Computed values

According to r2SCAN+rVV10, the (131) surface of RbTb2Ag3Te5 (Cmcm) has a surface energy of 0.49 J/m2.
At the r²SCAN level, CeNiZn4 (P-6m2) shows a largest atomic moment of 0.87 μB, a magnetisation of 0.00 T, a size of the spin polarisation at Fermi level of 0.00 % and a lead of parallel spins over the best other order of -5 meV per magnetic atom.
At the HSE06 level, Li3MnCr2O6 (P-1) shows a calculated least direct gap of 3.52 eV.
According to r²SCAN, Sc2Ti4O9(01-12) surface (P-3c1) has a surface energy of 1.22 J/m2.
When BaTa2O6 (orthorhombic) is measured, the band gap is 4.1 eV. According to HSEsol, BaTa2O6 (barium metatantalate) (P-31m) has a calculated band gap of 5.95 eV.
According to r2SCAN+rVV10, monoclinic niobium ditelluride (C2/m) has a formation energy of -0.55 eV/atom.
At the DD-RSH-CAM, as a correction to r2SCAN+rVV10 level, the (110) surface of chalcopyrite CuBSe2 (I-42d) shows an ionisation energy by DD-RSH-CAM of 5.58 eV and an electron affinity by DD-RSH-CAM of 2.96 eV.
At the G0W0 from r2SCAN (with r2SCAN's spin-orbit coupling added) level, Ag3PS4 (silver thiophosphate) (Pmn2_1) shows a calculated least direct gap by G0W0 with spin-orbit coupling of 2.32 eV and a calculated excess of the least direct gap over the band gap by G0W0 with spin-orbit coupling of 0.00 eV.
According to r²SCAN, the (301) surface of GdRu4Sn4Sb2 (I-42m) has a surface energy of 1.39 J/m2.
According to HSE06, Zn2SnGeAs4 (I-4) has a calculated band gap of 0.88 eV.
According to r²SCAN, La3Bi2Te (Immm) has a density of 7.39 g/cm³, an energy above competing phases of -1 meV/atom, a cohesive energy of 4.62 eV/atom and a states at Fermi level of 0.37 per eV per atom.
According to r²SCAN, Mn3Sn2Ge (P6/mmm) has a mean energy of a set of vacancies of 1.55 eV.
According to r²SCAN, Li3MgAg6(113) surface (P2_1/m) has a work function of 3.75 eV.
According to HSE06 with spin-orbit coupling where it matters, averaged at 300 K, over all directions, Zn2Ge2SbP3 (C2) has a mean hole mass in HSE06 of 0.40 mₑ.
According to r2SCAN+rVV10, the (010) surface of TlCuHf2Se5 (Cmcm) has a surface energy of 0.26 J/m2.
According to HSE06, CeHf7O16 (P1) has a net magnetic moment of 0.00 μB/atom.
According to r²SCAN, LiMg3Zn (Cmcm) has a formation energy of -0.10 eV/atom.
At the the study of a defect (r2SCAN+rVV10, against HSE06's band edges, with one trapped carrier's self-interaction removed) level, the B_C defect in KC3O4N3 (C2/c) shows a defect's formation energy in mid-gap, under the growth that favours it of -0.02 eV.
According to r²SCAN, ZrNbGe(001) surface (I4/mmm) has a work function of 2.98 eV.
According to rev-vdW-DF2, Bi4Sb2Se3 (P-3m1) has a density of 8.01 g/cm³ and an energy above competing phases of 53 meV/atom.
At the r²SCAN level, NiPd3S4 (P4_2/m) shows a formation energy of -0.48 eV/atom.
At the r2SCAN+D4 level, orthorhombic molybdenum trioxide shows a net magnetic moment of 0.00 μB/atom.
According to r2SCAN+rVV10, Zn(H2PO2)2 (zinc hypophosphite) (Pmma) has a shear modulus of 13 GPa and a Young's modulus of 35 GPa.
At the r2SCAN+rVV10 level, BaRh2Zn3 (P6/mmm) shows a mean surface energy of the equilibrium shape of 1.215 J/m², a share of the equilibrium shape on its main form of face of 35 %, a flatness of the equilibrium shape of 1, an elongation of the equilibrium shape of 1.11, a sphericity of the equilibrium shape of 0.96 and a formation energy of a 5 nm particle of -0.200 eV per atom.
At the r²SCAN level, Sc5Sn4(100) surface (Pnma) shows a surface energy of 1.10 J/m2.
According to r²SCAN, the (211) surface of A15 Nb3Pb (Pm-3n) (remark: on (211), next to Nb) has a barrier to splitting adsorbed CH4 in r2SCAN of 0.53 eV, a barrier to splitting gaseous CH4 in r2SCAN of 0.248 eV, an energy of CH4's fragments side by side in r2SCAN of -0.93 eV and a transition-state energy for splitting CH4 in r2SCAN of 0.25 eV.
According to r²SCAN, NaHgPO4 (Cmcm) has a formation energy of -1.89 eV/atom.
At the r2SCAN+rVV10 level, the (101) surface of ZrCuSiAs-type LaZnAsO (P4/nmm) shows a surface energy of 1.03 J/m2.
At the r²SCAN level, YNiSi(101) surface (Pnma) (no spin) shows a work function of 2.79 eV.
As measured, La3AgSnS7 (P63) has a density of 5.158 g/cm³ (hexagonal, X-ray density). According to r2SCAN+rVV10, La3AgSnS7 (P6_3) has a density of 5.09 g/cm³, an energy above competing phases of -7 meV/atom and a cohesive energy of 5.16 eV/atom.
At the r²SCAN level, Fe2Ni5Ga (Cmmm) shows a volume of 11.3 Å³/atom.
According to r2SCAN+rVV10, AgGaGe2Se6(010) surface (Cc) (remark: perhaps lowered by a distortion) has a surface energy of 0.54 J/m2.